DFT results

When Sc_Hf-Si_Hf in monoclinic HfO2 (charge -1) is calculated with r2SCAN meta-GGA (remark: such values missed their lab check), the initial-state O 1s binding-energy shift from the perfect crystal (one atom 1.2 Å from the defect's centre) is 0.14 eV, the initial-state O 1s binding-energy shift from the perfect crystal (one atom 1.3 Å from the defect's centre) is 0.15 eV, the initial-state O 1s binding-energy shift from the perfect crystal (one atom 2.5 Å from the defect's centre, the 3rd highest in value of 3 sorts there) is -0.46 eV, the initial-state O 1s binding-energy shift from the perfect crystal (one atom 2.5 Å from the defect's centre, the 2nd highest in value of 3 sorts there) is -0.25 eV, the initial-state O 1s binding-energy shift from the perfect crystal (one atom 2.5 Å from the defect's centre, the highest in value of 3 sorts there) is 0.36 eV and the initial-state O 1s binding-energy shift from the perfect crystal (one atom 2.9 Å from the defect's centre) is -0.33 eV.